DFT results

crystal & functional & E − E_start [eV] \\
\hline
Si: the Si(001) surface with 1 Al and 2 O added, structure a6e452 & PBEsol & 0.01 \\